First-principles data

## chlorinated monoclinic HfO2(-111), with 2.3 terminal Cl and 6.9 bridging Cl per nm², etch step *HfCl3 + *O + HF(g) + H2O(g) → *HfCl3-F + *O-H + H2O(g) (HF splitting its H-F bond over HfCl3 and O, with H2O as the proton's relay), 1.31 nm² cell
r²SCAN+rVV10 results
remark: includes the strain of a crowded layer; the saddle covers only a later part of the step
ZPE correction to the activation energy (from the start of the reaction path): -0.04 eV
ΔZPE of the transition state relative to the separated reactants: 0.12 eV

## Al(iPr-amd)(C2H5) adsorbed on Al-terminated θ-CuAl2(001), iPr-amd: N,N'-diisopropylacetamidinate
rev-vdW-DF2 results
shortest Al(adsorbate)–Al(surface) bond length: 2.57 angstrom
shortest C–Al bond length between adsorbate and surface: 2.10 angstrom
shortest N–Al bond length between adsorbate and surface: 2.01 angstrom
longest Al-C bond length in the adsorbate: 2.52 angstrom
longest C–C bond in the adsorbed species: 1.54 angstrom
longest Al-N bond length in the adsorbate: 1.99 angstrom

## 5-layer stack of MoS2 in AbA CaC AcA BaB AbA stacking, stacking order: bottom → top, anions: uppercase
LDA results
remark: not checked against measurements
⟨φ⟩_2 − ⟨φ⟩_1 (layer averages of the electrostatic potential at the atoms, numbered from the lowest layer): 93.8 mV
⟨φ⟩_3 − ⟨φ⟩_2 (layer averages of the electrostatic potential at the atoms, numbered from the lowest layer): 1.8 mV
⟨φ⟩_4 − ⟨φ⟩_3 (layer averages of the electrostatic potential at the atoms, numbered from the lowest layer): 81.0 mV
⟨φ⟩_5 − ⟨φ⟩_4 (layer averages of the electrostatic potential at the atoms, numbered from the lowest layer): -13.5 mV

## reaction of [VO2(OH)2]⁻ with C6H6O2 in water to give [VO2(C6H5O2)(OH)]⁻ and H2O, ligand, in any protonation state: catecholate
ωB97M-V/SMD//B3LYP-D4 with 12 explicit outer waters results
remark: not checked against measurements, and ωB97M-V/SMD's mean absolute error on binding constants is 1.8 log units
decadic logarithm of K_eq at 25 °C: -0.9
Δ_rG° at 25 °C: 5.3 kJ mol⁻¹

## amorphous In-Ga-Zn oxide (In:Ga:Zn = 5:1:3), In atom (bonded to 6 O; 3.73 Å from the defect) at an O vacancy holding one H (charge +1; as H on metal; the missing O was bonded to 2 In, 1 Ga and 1 Zn; nearest metals In at 2.0 Å, In at 2.2 Å, Zn at 2.5 Å, Ga at 2.8 Å and Zn at 3.6 Å)
r2SCAN results
remark: such values missed their lab check, which had only other elements; a learned potential made the glass; the structure isn't a minimum in HSE06
¹¹⁵In quadrupolar coupling constant C_Q: 184 MHz
EFG asymmetry parameter η: 0.39

## otherwise hydrogen-terminated Si(110) surface, reaction SiCl3* + H* → SiCl2* + HCl(g) (elimination from an adsorbed fragment; the group's Cl leaves with the other site's H, and its Si atom bonds to that site) at two bonded surface atoms (Ge-SiCl3 and Ge-H), 1.25 nm² surface cell
r²SCAN+rVV10 results
zero-point correction to the reaction energy (to the separated products): -0.06 eV

## clean (100) surface of MgO, surface Mg atom (bonded to 5 O, and to N of the adsorbate; level with the adsorbate-free surface's top heavy atom) beside intact adsorbed aniline, adsorbate coverage of 0.71 per nm²
HSE06 ΔSCF on r²SCAN+rVV10 geometries results
Mg 2p3/2 core-level shift with respect to the substrate line: 0.44 eV

## EtCOOH adsorbed on Si(100)-(2×1), with one Cl on each dimer atom, associative (non-dissociative) adsorption at 0.85 nm⁻²
ωB97M-V//r²SCAN+rVV10 results
remark: not checked against measurements; at best metastable, as a reacted form is lower in r2SCAN+rVV10
adsorption energy, negative when adsorption is favourable: -0.31 eV

## oxygen–tungsten neutral-atom pair in isolation, most stable electronic state found, E = 0 for the dissociated atoms
scalar-relativistic CCSD(T) results
remark: not checked against measurements
interaction energy at a separation of 0.6 Å: 469.6 eV
interaction energy at a separation of 0.7 Å: 259.1 eV

## gaseous Zr(C17H16)(Me)2 (C17H16 has SMILES CC(C)(c1ccc[cH-]1)c1cc[c-]2ccccc12), from the crystal with space group P-1, 2 formula units per primitive cell
rev-vdW-DF2 results
dipole moment: 1.69 D
mean r(Zr–C): 2.490 angstrom

## bare NiAl(110), etch step NF3(g) → F (on 1 Al) + 2 F (each on 2 Al) + N (on 2 Al and 2 Ni) (NF3 breaking its N-F bond), 0.92 nm² cell
r²SCAN+rVV10 results
Bader charge of the reacting N atom in the activated complex: 0.62 e
Bader charge of the reacting F atom in the activated complex: -0.38 e

## β-Si3N4, point defect Si_N, 3-coordinate N site, mean N–Si bond length 1.74 Å, spin-only moments 1 μB (charge 0) and 0 μB (charge -1), charge 0 in a higher-lying local minimum
HSE06 + one-dimensional multiphonon theory results
remark: one charge is never the lowest (negative U); from an extrapolated curve; other routes probably dominate; depends on where the coupling is taken; such values missed their lab check badly, and real capture can be far faster
direct nonradiative multiphonon hole capture cross section at T = 300 K, initial charge state -1: 5.1e-19 cm²
direct nonradiative multiphonon hole capture cross section at T = 150 K, initial charge state -1: 3e-19 cm²
direct nonradiative multiphonon hole capture cross section at T = 450 K, initial charge state -1: 1.2e-18 cm²
hole trapping coefficient at 300 K via direct multiphonon emission, trap charge state -1 prior to capture: 5.9e-12 cm³/s
thermal activation energy of σ_p near 300 K, hole capture by the defect in charge state -1: 0.04 eV

## a 3-atom Pt cluster on bare TiN(100), lowest form found, unreacted with the surface
PBEsol results
remark: the same calculation in r2SCAN+rVV10 missed its lab check
E_b = [n E_adatom/slab − E_cluster/slab − (n − 1) E_slab]/n: 0.83 eV
dissociation energy for loss of one atom as an isolated adatom: 1.71 eV
E/atom above the bulk metal: 1.26 eV

## the reaction Al(acac)I* → Al(acac)* + I* on Al/Rh-terminated RhAl(110), acac: acetylacetonate
harmonic transition-state theory on rev-vdW-DF2 results
remark: this method missed its lab check on barriers; a pose with a barely broken bond is lower; an earlier saddle may be higher
log10 of the forward rate coefficient in s⁻¹ at 200 °C: 13.0
log10 of the forward rate coefficient in s⁻¹ at 300 °C: 13.1
log10 of the forward rate coefficient in s⁻¹ at 400 °C: 13.1

## formation of cyclo[C(CHC)CHCHCHCH]* and H* from cyclo[C(CHCH)CHCHCHCH]* on the Ni(111) facet
r²SCAN+rVV10//rev-vdW-DF2 results
remark: not checked against measurements
energy change of the surface reaction, each species adsorbed on its own: 0.05 eV

## Mo native oxide, modeled as a-MoO3 with 4.1 OH/nm², reaction O-H* + Hf(NEtMe)4 → O-Hf(NEtMe)3* + HNEtMe (Hf(NEtMe)4 = tetrakis(ethylmethylamido)hafnium), A = 1.46 nm², P = 10 Pa
transition-state theory on r²SCAN+rVV10 results
remark: this method missed its lab check on sticking probabilities; an upper limit; no saddle was found; one patch of a glass that a learned potential made
log10 of the reactive sticking coefficient at 250 °C: 0.0

## fcc Cu(110) with a flat, clean surface, 108 Å² surface cell
LAK + Boltzmann transport results
remark: the same calculation in r2SCAN missed its lab check
complement of the specularity parameter, 1 - p (0 for specular scattering): 0.110
thickness-normalized surface resistivity contribution, Δρ·t per surface, thick film, current-direction average: 1.45 μΩ cm nm
(ρ − ρ_bulk)·d per surface of a thick film, current parallel to [1-10]: 0.43 μΩ cm nm
(ρ − ρ_bulk)·d per surface of a thick film, current parallel to [001]: 2.49 μΩ cm nm
diffuse scattering fraction 1 - p before relaxation (0 for specular scattering): 0.113
resistivity increase due to surface scattering times film thickness, per surface, for thick films with specularity set to zero: 13.18 μΩ cm nm

## amorphous Al2O3 with 7.2 OH per nm², reaction [C2H5S2]* + MoO2Cl2 → Cl* + [C2H5S2]MoO2Cl at a full inhibitor layer of 1,2-ethanedithiol (bound by ethanedithiol + OH* → C2H5S2* + H2O; 2.7 per nm²), 1.11 nm² cell, gas at 10 Pa
transition-state theory on HSE06-D3(BJ)//r²SCAN+rVV10 results
remark: not checked against measurements; an unconfirmed saddle; one patch of a glass that a learned potential made; the slab has a lower form; with estimated vibrations
E_a(from adsorbed state, 400 °C) in the Arrhenius rate law: 0.58 eV
log10(k/s⁻¹) from the adsorbed state at 400 °C: 8.9
log10 of the reactive sticking coefficient at 400 °C: -0.6

## tin–iridium neutral-atom pair in isolation, most stable electronic state found, E = 0 for the dissociated atoms
scalar-relativistic r²SCAN results
remark: not checked against measurements; lacks spin-orbit coupling, which matters here
interaction energy at a separation of 1.1 Å: 193.8 eV
interaction energy at a separation of 1.2 Å: 124.7 eV
interaction energy at a separation of 1.3 Å: 80.29 eV
interaction energy at a separation of 1.4 Å: 50.70 eV
interaction energy at a separation of 1.5 Å: 31.32 eV
interaction energy at a separation of 1.6 Å: 18.68 eV

## the product complex of the gas-phase ligand exchange Sc(MeCp)3 + AlH3 → ScH(MeCp)2 + AlH2(MeCp), singlet
ωB97X-D3(BJ) results
scissile Sc–C bond distance: 4.20 angstrom
Sc-C Mayer bond order (bond broken by the reaction): 0.00
scissile Al–H bond distance: 1.70 angstrom
Al-H Mayer bond order (bond broken by the reaction): 0.55
r_Sc–H (bond formed during the reaction): 1.97 angstrom
Mayer bond order (MBO) of the Sc–H bond created during the reaction: 0.40

## solid Al(C7H9O2)3 (C7H9O2 has SMILES CC(=O)C1=C([O-])CCC1), molecular solid, space group: P21/c, formula units per primitive cell: 4
rev-vdW-DF2 results
ρ_calc: 1.429 g/cc
unit-cell length along the unique axis: 15.445 angstrom

## amorphous In-Ga-Zn oxide (In:Ga:Zn = 4:2:3), O atom (bonded to 1 In and 1 Ga; to 1 In, 1 Ga and 1 Zn without the defect; 2.29 Å from the defect) at an O vacancy (charge +2; the missing O was bonded to 2 In, 1 Ga and 1 Zn; nearest metals In at 2.0 Å, Zn at 2.3 Å, Ga at 2.3 Å, In at 2.7 Å and In at 3.4 Å)
LAK on r²SCAN geometries results
remark: such values missed their lab check; a learned potential made the glass; the structure isn't a minimum in HSE06
¹⁷O NMR quadrupolar coupling parameter C_Q: 5.71 MHz

## bare Mo(110) slab, methanethiol adsorbed, 1.12 nm² surface unit cell
r²SCAN+rVV10 results
energy of molecular adsorption, with negative values meaning bound: -1.80 eV

## HN(CH3)2 on Si-terminated hexagonal MoSi2(10-11)
RPBE//rev-vdW-DF2 results
remark: the same calculation in rev-vdW-DF2 missed its lab check
surface binding energy of the adsorbate, E_b (negative if bound): -0.43 eV
formation energy (gas-phase references: CH4, NH3, H2): 1.76 eV